Computed values

GGA-PBEsol gives intermetallic Ti5Au in P4/mmm, tetragonal a N(E) within ~0.2 eV of E_F of 1.210 states/eV per atom, a G_H of 48.93 GPa, an isotropic Young's modulus in the Voigt–Reuss–Hill (VRH) scheme of 130.2 GPa, a C11 of 202.2 GPa, a C12 of 65.94 GPa and a C13 of 112.6 GPa.

vdW-DF-C09 gives zirconium platinum selenide (ZrPtSe4) in P2/m, monoclinic a N(E) within ~0.2 eV of E_F of 0.106 states/eV per atom.

r²SCAN gives intermetallic CoIr3 in I4/mmm, tetragonal (constrained to the CoPt3 lattice) a N(E) within ~0.2 eV of E_F of 0.810 states/eV per atom, an average Fermi velocity of 4.492 10⁵ m/s, a near-E_F spin polarization of -17.20 % and a highest spin moment of any atom of 2.166 Bohr magnetons.

r²SCAN predicts that intermetallic MnCo7 in Fm-3m, cubic (pressure: 3 GPa) has a N(E) within ~0.2 eV of E_F of 0.614 states/eV per atom, a near-E_F spin polarization of -57.43 % and a highest spin moment of any atom of 3.359 Bohr magnetons.

HSE predicts that copper tin silicide (Cu5SnSi) in P4/mmm, tetragonal has a N(E) within ~0.2 eV of E_F of 0.224 states/eV per atom.

DFT-LDA predicts that ScRu2 in Fd-3m has a N(E) within ~0.2 eV of E_F of 1.042 states/eV per atom.

r²SCAN gives molybdenum aluminum carbide (Mo2Al2C) in P6_3/mmc, hexagonal (constrained to the Mo2Ga2C lattice) a N(E) within ~0.2 eV of E_F of 0.387 states/eV per atom.

GGA-PBEsol gives titanium tantalum nitride (Ti3Ta2N4) in C2/m, monoclinic (pressure: 4 GPa) a N(E) within ~0.2 eV of E_F of 0.435 states/eV per atom, a G_H of 149.5 GPa, an isotropic Young's modulus in the Voigt–Reuss–Hill (VRH) scheme of 384.8 GPa, a VRH Poisson's ratio of 0.287, a polycrystalline longitudinal sound velocity of 7.115 km s⁻¹ and a v_t (polycrystal) of 3.891 km s⁻¹.

r²SCAN predicts that NiNa2CuO4 in P2/m (remark: doubtful: two programs disagree under PBEsol) has a N(E) within ~0.2 eV of E_F of 0.285 states/eV per atom, a near-E_F spin polarization of -3.20 % and a highest spin moment of any atom of 0.902 Bohr magnetons.

v2-sregTM gives strontium nickel copper silicide (SrNiCuSi) in P6_3mc, hexagonal (+1.6% [11-20] uniaxial strain) a N(E) within ~0.2 eV of E_F of 0.457 states/eV per atom.

r²SCAN predicts that intermetallic Sr4AuZn3 in Pmm2, orthorhombic (-2% isotropic strain within the (001) plane) has a N(E) within ~0.2 eV of E_F of 0.724 states/eV per atom and an average of the two in-plane principal stresses (tension taken as positive) of -0.829 GPa.

GGA-PBEsol gives yttrium copper selenide (Y3CuSe6) in P-1, triclinic (under uniaxial strain of +3% in the [001] direction, other dimensions fixed) a N(E) within ~0.2 eV of E_F of 0.243 states/eV per atom, a strain energy E_s of 5.624 meV per atom and a uniaxial stress (+ tensile, − compressive) of 2.369 GPa.